Calculated properties

crystal, space group, system, theory, remark, E_form [eV]
WMoN2, P3m1, "neutral Mo vacancy (site 1 of 2), 32-atom cell, from the pure elements", DFT (LDA), -, 1.07
CdZnS2, P3m1, "neutral Cd vacancy (site 3 of 4), 48-atom cell, from the pure elements", DFT (LDA), doubtful: it includes the strain energy of another functional's geometry, 4.19
NbTe4W, "P-6m2, no. 187", "W_i^{0} defect, pure-element reservoirs, 24-atom supercell", DFT (LDA), doubtful: it includes the strain energy of another functional's geometry, 2.06
As4GeSiZn2, "I-4, no. 82", "Si_Ge^{0} defect, pure-element reservoirs, 40-atom supercell", PBE+D3, doubtful: it includes the strain energy of another functional's geometry, -0.10
ordered CuIn0.5Al1.5, "Fmm2, no. 42", "In_Cu^{0} defect, pure-element reservoirs, 36-atom supercell", DFT-PBE, doubtful, 1.53
Si13Sn, "Cm, no. 8", "Si_i^{0} defect, tin-rich, 42 atoms/cell", DFT-PBEsol, -, 2.25
PdSSe, "P21/c, no. 14", "Se_S^{0} defect, pure-element reservoirs, 24-atom supercell", RPBE, doubtful: it includes the strain energy of another functional's geometry, 0.32
Cu2GaInS4, "I-4, no. 82", "S_i^{0} defect, pure-element reservoirs, 32-atom supercell", DFT-PBE, -, 1.90
AgCa, "Cmcm, no. 63", "V_Ca^{0} defect, calcium-rich, 24 atoms/cell", DFT-PBEsol, -, 2.52
Zr2OsCu, P4/mmm, "neutral Cu vacancy, 32-atom cell, from the pure elements", DFT-PBE, -, 1.09
CuNi2O4, "Fd-3m, no. 227", "V_Cu^{0} defect, pure-element reservoirs, 28-atom supercell", DFT-PBEsol, doubtful, 1.36
ordered Sn0.25Si0.25Ge0.5, "P1, no. 1", "Ge_Si^{0} defect (site 1 of 3), pure-element reservoirs, 24-atom supercell", PET-OMat-S (machine-learned potential), -, -0.07
EuOs4Sb12, "Im-3, no. 204", "V_Os^{0} defect, pure-element reservoirs, 34-atom supercell", DFT-PBE, -, 0.92
AlGaNP, "P3m1, no. 156", "V_N^{0} defect (next to 4 Al), biaxially strained by -1% in the (0001) plane (ordered-cell indices), supercell of 32 atoms, chemical potentials of the pure elements", RPBE, doubtful: it includes the strain energy of another functional's geometry, 3.96
Ti2NbTa2C5, C2/m, "neutral C vacancy (next to 1 Nb, 2 Ta and 3 Ti), 30-atom cell, from the pure elements", DFT-r2SCAN, doubtful: it includes the strain energy of another functional's geometry, 0.71
AlAs5Ga2In2, "R3m, no. 160", "As_Ga^{0} defect (site 2 of 2), pure-element reservoirs, 40-atom supercell", r2SCAN+D3(BJ), doubtful: it includes the strain energy of another functional's geometry, 2.16
AsGa, "R-3m, no. 166", "V_Ga^{0} defect, arsenic-rich, 28 atoms/cell", MACE-MPA-0 (machine-learned potential), -, 1.22
S4Se2W3, "Cm, no. 8", "V_W^{0} defect (next to 5 S and 1 Se), pure-element reservoirs, 27-atom supercell", rev-vdW-DF2, -, 6.08
NbWSi4, Cmmm, "neutral Nb-on-W antisite, 36-atom cell, from the pure elements", DFT-r2SCAN, doubtful: it includes the strain energy of another functional's geometry, -0.30
W2SSe3, P-3m1, "neutral W vacancy (next to 6 Se), 36-atom cell, from the pure elements", MACE-MPA-0 (machine-learned potential), doubtful: it includes the strain energy of another functional's geometry, 3.07
MoSSe7W3, "P3m1, no. 156", "V_Se^{0} defect (site 7 of 7), pure-element reservoirs, 36-atom supercell", PBE+D3(BJ), -, 3.09
CoNiTi2O6, R3, "neutral Co-on-Ti antisite (site 1 of 2), 40-atom cell, from the pure elements", r2SCAN+rVV10, not the ground state; doubtful: it includes the strain energy of another functional's geometry, 6.73
Bi2Sb2Se3Te3, Cm, "neutral Sb-on-Bi antisite (next to 3 Se and 3 Te), 30-atom cell, from the pure elements", PBE+D3(BJ), -, 0.25
MoSe2Te2W, "P-6m2, no. 187", "Te_W^{0} defect, pure-element reservoirs, 24-atom supercell", DFT-PBE, doubtful: it includes the strain energy of another functional's geometry, 4.43